Calculated properties

[PET-OMat-S (machine-learned potential)] TiTaGe2 [Amm2, no. 38] (remark: doubtful): VRH shear modulus G = 37.76 GPa, Young's modulus E in the Hill approximation = 103.9 GPa, Poisson's ratio from the Hill-averaged bulk and shear moduli = 0.375, isotropic aggregate V_P = 4.517 km/s, transverse acoustic velocity v_T in polycrystalline form = 2.018 km/s, elastic Debye temperature θ_D = 264.9 K
[PET-MAD-S 1.6 (machine-learned potential)] Ti4NbAl2C3 [R3m]: VRH shear modulus G = 123.7 GPa, Young's modulus E in the Hill approximation = 293.9 GPa, elastic stiffness c11 = 324.3 GPa, elastic stiffness c12 = 75.98 GPa, elastic stiffness c13 = 80.27 GPa, elastic stiffness c33 = 290.9 GPa
[MACE-MPA-0 (machine-learned potential)] TiNiGeSi [Pmn2_1, no. 31]: VRH shear modulus G = 42.75 GPa, Young's modulus E in the Hill approximation = 116.4 GPa
[PET-OMat-S (machine-learned potential)] Sn2SiGe3 [Cm]: VRH shear modulus G = 34.10 GPa, Young's modulus E in the Hill approximation = 83.68 GPa